DFT results

Pb hopping along Si⁰-Sn(for Si²⁺)-O at a rough Si(001)/SiO2 interface (entry 7: Si-Si 2.40 Å, Si-O-Si 132°); r2SCAN (CP2K, relaxed); formation energy (reference: atom in c-Si): 0.885 eV; site energy difference (final site minus initial site): -1.46 eV
Pb jump via Si(0)-Si(+1)-O (entry 45, Si-Si distance 2.39 Å, Si-O-Si angle 141°) in model C of the +3.2%-strained Si(110)-SiO2 interface; r2SCAN (CP2K, on a learned potential's structure, mesh: 2); formation energy (reference: atom in c-Si): 2.88 eV; site energy difference (final site minus initial site): -2.11 eV
Si hopping along Si⁴⁺-O-Si⁴⁺ in amorphous SiO2 with an oxygen vacancy (across 27: Si-O-Si 132°) at -5.0% strain; r2SCAN (CP2K, relaxed, arrangements: 3, force limit: 0.03); formation energy (reference: atom in c-Si): 2.68 eV; site energy difference (final site minus initial site): -0.370 eV
N hopping along O-Si⁴⁺-O in amorphous SiO2, model A (around 79: Si-O-Si 137° and 138°); PET-MAD (a learned potential); formation energy (reference: atom in c-Si): 3.74 eV; site energy difference (final site minus initial site): -0.169 eV
P hopping along O-Si⁴⁺-O in amorphous SiO2, model D (around 1: Si-O-Si 112° and 124°); PET-MAD (a learned potential); formation energy (reference: atom in c-Si): 3.68 eV; migration barrier height ΔE_m: 0.738 eV
Ge hopping along O-Si⁴⁺-O at a Si(001)/SiO2 interface, model A (around 4: Si-O-Si 126° and 162°) at -3.6% strain; PET-MAD (a learned potential); formation energy (reference: atom in c-Si): 4.15 eV; site energy difference (final site minus initial site): 0.596 eV
As making the Si(0)-Si(+3)-O diffusion jump at the (111)-oriented Si/SiO2 boundary subjected to -9.5% strain (structural model A, entry no. 13: 2.34 Å Si-Si bond, 133° Si-O-Si angle); PET-MAD (a learned potential); formation energy (reference: atom in c-Si): 2.44 eV; site energy difference (final site minus initial site): 2.11 eV
Si hopping along C(for Si²⁺)-NH(for O)-Si⁴⁺ at a Si(001)/SiO2 interface, model A (across 19: Si-O-Si 144°) at +2.0% strain; PET-MAD (a learned potential); formation energy (reference: atom in c-Si): 1.59 eV; site energy difference (final site minus initial site): 1.68 eV
S hopping along O-Si⁴⁺-O in amorphous SiO2, model C (around 130: Si-O-Si 155° and 129°); PET-MAD (a learned potential); formation energy (reference: atom in c-Si): 1.88 eV; site energy difference (final site minus initial site): 0.743 eV